Simulation summary

Within r2SCANh, lithium strontium titanium oxide (Li₂SrTiO₄) in I4mm is found to have a calculated band gap of 3.37 eV.
Within r²SCAN, BCsO₆Si₂ in Cc is found to have a calculated band gap of 4.87 eV.
Within r²SCAN, barium gadolinium oxide (Ba₁₁Gd₄O₁₇) in R3̄m is found to have a calculated band gap of 2.50 eV.
CaPtZn intermetallic in Pnma was studied in r²SCAN, where its calculated band gap equals 0.00 eV.